Simulation summary

r2SCAN gives rhombohedral InAl5N4Sb2 [R3, No. 146] (on the lattice of InAl5N4As2) a mean nearest-neighbour (NN) spacing of 1.962 angstrom and an average nearest-neighbor distance at the 4-coordinate Sb site of 2.507 angstrom.

PBEsol predicts that Ba2HfZrSi2O10 [P-1] has a mean nearest-neighbour (NN) spacing of 1.844 angstrom, a lattice constant b of 5.875 angstrom and an average nearest-neighbor distance around Zr (CN = 6) of 2.104 angstrom.

r2SCAN predicts that YLuInF7 [Amm2] (on the lattice of LuScInF7) has a mean nearest-neighbour (NN) spacing of 2.211 angstrom and an average nearest-neighbor distance at the 7-coordinate Y site of 2.174 angstrom.

r2SCAN predicts that ScYAl2N4 [P2/m] (on the lattice of ScInAl2N4) has a mean nearest-neighbour (NN) spacing of 2.107 angstrom and an average nearest-neighbor distance at the 6-coordinate Y site of 2.278 angstrom.

PBEsol predicts that orthorhombic VMoSi2 [Pmm2, No. 25] (on the lattice of TiMoSi2) has a mean nearest-neighbour (NN) spacing of 2.585 angstrom and an average nearest-neighbor distance at the 12-coordinate V site of 2.738 angstrom.

r²SCAN+D3(BJ) predicts that monoclinic TiSn2Se6 [C2/m, No. 12] (-3.6% uniaxial strain along [010], other dimensions held) has a mean nearest-neighbour (NN) spacing of 2.612 angstrom, a smallest first-neighbour distance of selenium of 2.566 angstrom and a largest Se–ligand distance in the first coordination shell of 2.741 angstrom.

r2SCAN gives rhombohedral Au2SiSb [R-3m, No. 166] (on the lattice of Au2GeSb) a mean nearest-neighbour (NN) spacing of 2.697 angstrom and an average nearest-neighbor distance at the 6-coordinate Si site of 2.620 angstrom.

PBEsol predicts that Nb2N [P63/mmc] (on the lattice of Mo2N) has a mean nearest-neighbour (NN) spacing of 2.136 angstrom and an average nearest-neighbor distance at the 3-coordinate Nb site of 2.136 angstrom.

r2SCAN gives tetragonal HfZrV2Ge2 [I4mm, No. 107] (on the lattice of HfZrNb2Ge2) a mean nearest-neighbour (NN) spacing of 2.734 angstrom and an average nearest-neighbor distance at the 8-coordinate V site of 2.710 angstrom.

PBEsol gives tetragonal Cu2AuZn3 [P4/mmm, No. 123] (on the lattice of Pt2AuZn3) a mean nearest-neighbour (NN) spacing of 2.652 angstrom and an average nearest-neighbor distance at the 12-coordinate Cu site of 2.690 angstrom.

r2SCAN gives tetragonal LaSeO [I4/mmm, No. 139] (on the lattice of LaSO) a mean nearest-neighbour (NN) spacing of 2.353 angstrom and an average first-shell bond length around the Se site of 2.322 angstrom.

HSE06 gives wurtzite gallium(III) arsenide [P63mc, No. 186] (+2.25% shear strain between [0001] and [11-20]) a mean nearest-neighbour (NN) spacing of 2.452 angstrom, a smallest first-neighbour distance of gallium of 2.452 angstrom and a largest Ga–ligand distance in the first coordination shell of 2.469 angstrom.

r2SCAN predicts that trigonal GaGeO3 [P-31m, No. 162] (on the lattice of GaSiO3) has a mean nearest-neighbour (NN) spacing of 1.843 angstrom and an average nearest-neighbor distance at the 6-coordinate Ge site of 1.839 angstrom.

r2SCAN gives hexagonal Mg2PtSi [P63/mmc, No. 194] (on the lattice of Mg2PtAl) a mean nearest-neighbour (NN) spacing of 2.675 angstrom and an average nearest-neighbor distance at the 3-coordinate Si site of 2.513 angstrom.

HSE06 gives trigonal NaGeO6I [P312, No. 149] (-3% biaxial strain in the (0001) plane, other dimensions held) a mean nearest-neighbour (NN) spacing of 1.917 angstrom, a smallest first-neighbour distance of iodine of 1.857 angstrom and a largest I–ligand distance in the first coordination shell of 1.857 angstrom.

r2SCAN predicts that orthorhombic AgInSn [Ima2, No. 46] (remark: doubtful: the k-mesh, or the interpolation on it, may be too coarse) has a mean nearest-neighbour (NN) spacing of 2.944 angstrom, an a of 5.730 angstrom, a lattice constant b of 6.909 angstrom and a cell parameter along the c axis of 6.971 angstrom.